First-principles data

r2SCAN meta-GGA gives Si7C (P-4m2) (+1% biaxial strain in the (001) plane, other dimensions held) an energy relative to the unstrained cell of 2.758 meV/atom and a mean in-plane stress, positive in tension of 2.499 GPa.
PET-MAD-S 1.6 (machine-learned potential) gives alpha-GeTe (R3m) (+0.5% biaxial strain in the (0001) plane) an energy relative to the unstrained cell of 0.325 meV/atom and a mean in-plane stress, positive in tension of 0.378 GPa.
r2SCAN meta-GGA predicts that ScGaAl₂N₄ (Cmmm, orthorhombic) (+0.75% uniaxial strain along [100]) has an energy relative to the unstrained cell of 0.646 meV/atom and a uniaxial stress, positive in tension of 2.919 GPa.
r2SCAN meta-GGA gives PbTiO3 (P21/m) (+3% biaxial strain in the (100) plane) an energy relative to the unstrained cell of 7.971 meV/atom and a mean in-plane stress, positive in tension of 2.725 GPa.
PET-OMat-S (machine-learned potential) gives GaAlN₂ (I4̄2d, tetragonal) (-2.25% biaxial strain in the (001) plane, other dimensions held) an energy relative to the unstrained cell of 15.12 meV/atom and a mean in-plane stress, positive in tension of -10.09 GPa.
r2SCAN meta-GGA predicts that Sc₂InAlN₄ (P4mm, tetragonal) (+0.75% biaxial strain in the (001) plane) has an energy relative to the unstrained cell of 1.279 meV/atom and a mean in-plane stress, positive in tension of 2.686 GPa.
r2SCAN+D3(BJ)-ATM gives YBS₃ (C2/m, monoclinic) (+2.25% biaxial strain in the (001) plane, other dimensions held) an energy relative to the unstrained cell of 10.91 meV/atom and a mean in-plane stress, positive in tension of 4.132 GPa.
BEEF-vdW gives Hg₄SSeTe₂ (I4̄2m, tetragonal) (-2.4% uniaxial strain along [110]) an energy relative to the unstrained cell of 2.001 meV/atom and a uniaxial stress, positive in tension of -0.790 GPa.
MEAM (force field) predicts that AlN (P4₂/mnm, tetragonal) (+1% biaxial strain in the (110) plane) (remark: doubtful: it relaxed to a cell whose proportions differ from the given one's by over 8%) has an energy relative to the unstrained cell of 2.545 meV/atom and a mean in-plane stress, positive in tension of 3.722 GPa.
optB88-vdW gives AlB₂N₃ (Imm2, orthorhombic) (+2% biaxial strain in the (010) plane) an energy relative to the unstrained cell of 12.05 meV/atom and a mean in-plane stress, positive in tension of 12.43 GPa.
EAM (force field) predicts that Ta₄Au (Fmmm, orthorhombic) (-1% biaxial strain in the (010) plane) (remark: doubtful: it relaxed to a cell whose proportions differ from the given one's by over 8%) has an energy relative to the unstrained cell of 2.999 meV/atom and a mean in-plane stress, positive in tension of -2.683 GPa.
r2SCAN meta-GGA gives delafossite PtCoO₂ (+1.5% biaxial strain in the (10-10) plane) an energy relative to the unstrained cell of 8.084 meV/atom and a mean in-plane stress, positive in tension of 8.212 GPa.
r2SCAN+D3(BJ) predicts that In₃AlP₂As₂ (Amm2, orthorhombic) (+1.5% uniaxial strain along [001], other dimensions held) has an energy relative to the unstrained cell of 1.755 meV/atom and a uniaxial stress, positive in tension of 1.475 GPa.
DFT (PBEsol) gives SnGeO4 (Cmmm) (+1.5% biaxial strain in the (001) plane) an energy relative to the unstrained cell of 4.544 meV/atom and a mean in-plane stress, positive in tension of 4.606 GPa.
r2SCAN+D3(BJ)-ATM predicts that ZnN6 (P21/c) (+1% biaxial strain in the (001) plane) has an energy relative to the unstrained cell of 0.356 meV/atom and a mean in-plane stress, positive in tension of 0.429 GPa.
GFN1-xTB (tight binding) predicts that SnSiGe2 (P-4m2) (-0.75% biaxial strain in the (001) plane) has an energy relative to the unstrained cell of 0.727 meV/atom and a mean in-plane stress, positive in tension of -0.584 GPa.
AM05 gives NaLuS₂ (R3̄m, rhombohedral) (-3% biaxial strain in the (0001) plane) an energy relative to the unstrained cell of 16.18 meV/atom and a mean in-plane stress, positive in tension of -4.134 GPa.
rigid-ion Morse (force field) predicts that ZrGeO₄ (Cmmm, orthorhombic) (+1.5% biaxial strain in the (001) plane) has an energy relative to the unstrained cell of 7.800 meV/atom and a mean in-plane stress, positive in tension of 7.398 GPa.
HSE06+D3(BJ) predicts that Al2NP (R3m) (-2.4% biaxial strain in the (0001) plane) (remark: doubtful: the cell isn't fully relaxed) has an energy relative to the unstrained cell of 14.14 meV/atom and a mean in-plane stress, positive in tension of -5.976 GPa.
r2SCAN meta-GGA predicts that TiIrZnAl (F4̄3m, cubic) (-3% uniaxial strain along [111]) has an energy relative to the unstrained cell of 13.73 meV/atom and a uniaxial stress, positive in tension of -10.45 GPa.
r2SCAN meta-GGA gives ScAlN₂ (P4/mmm, tetragonal) (-1.2% biaxial strain in the (001) plane) an energy relative to the unstrained cell of 4.588 meV/atom and a mean in-plane stress, positive in tension of -5.995 GPa.
DFT (PBEsol) predicts that HP3-SiS₂ (+2.25% uniaxial strain along [110], other dimensions held) has an energy relative to the unstrained cell of 1.335 meV/atom and a uniaxial stress, positive in tension of 0.870 GPa.
DFT (PBEsol) gives Mg₂CdZnSe₄ (Cm, monoclinic) (+1.6% biaxial strain in the (001) plane, other dimensions held) an energy relative to the unstrained cell of 4.519 meV/atom and a mean in-plane stress, positive in tension of 1.708 GPa.
DFT (PBEsol) gives BaMg₂Cu₂ (I4/mmm, tetragonal) (+1.5% uniaxial strain along [001]) (remark: doubtful) an energy relative to the unstrained cell of 0.485 meV/atom.